Calculated properties

Crystal	Space group	Case	Functional	Remark	Net spin on the atom (in its Voronoi cell) [electrons]
monoclinic HfO2	P21/c	Si on Hf's site next to interstitial H, charge 0, spin 1/2, about C1 symmetry, nucleus: Hf with 7 O at 2.04 to 2.24 Å, 3.37 Å from the atom with the most spin	DD-PBE0 on HSE06 geometries	this charge is never the stable one	0.006